Calculated properties

* cubic Mg6SiCTe2 (Fm-3m, No. 225): LDA E_form -0.28 eV per atom
* MnAs2F12 (P-1): rVV10 E_form -2.18 eV per atom
* Si3C2Ge (Pmn21): HSE06 (remark: doubtful: it includes the strain energy of another functional's geometry) E_form 0.08 eV per atom
* monoclinic K3HSe2O8 (tripotassium hydrogen diselenate) (C2/m, No. 12): HSE06 E_form -1.28 eV per atom
* orthorhombic Al2GaInHf8N4 (Imm2, No. 44): PBEsol E_form -1.21 eV per atom
* monoclinic Sn4AgMgBa4 (Cm, No. 8): PBEsol E_form -0.62 eV per atom
* tetragonal Fe2Y3B2N3 (I4/mmm, No. 139): PET-OMat-S (machine-learned potential) E_form -1.21 eV per atom
* tetragonal Bi2CoLa4 (I4/mmm, No. 139): r²SCAN E_form -0.79 eV per atom